First-principles data

Q: What does DFT-r2SCAN give for tetragonal spinel LiZnNbO4 (001) (space group P4322)?
A: The surface energy per unit area is 1.04 J/m2.

Task: estimate the r2SCAN+rVV10 result for MgBeSn2P4 (102) (space group I-4).
Answer: surface energy per unit area 1.02 J/m2

Task: estimate the DFT-r2SCAN result for Mg3HfRh4 (001) (space group P4/mmm).
Answer: surface energy per unit area 1.84 J/m2

Q: What does DFT-r2SCAN give for the (111) surface of Zr5N2 (space group C2/c)?
A: The surface energy per unit area is 2.07 J/m2.